[r2SCAN+D3(BJ)] BiSbSTe2, sheet, two layers, parallel, Te over S: lattice constant a = 4.185 Å, average nearest-neighbor distance = 2.924 Å, vertical height h between the lowest and highest atoms = 18.23 Å, vertical separation of the two layer centers = 11.01 Å
[DFT-PBEsol] Hf1 S1 Se1, 2D sheet, parallel-stacked bilayer, S on top of Hf: theoretical Eg (direct) = 1.353 eV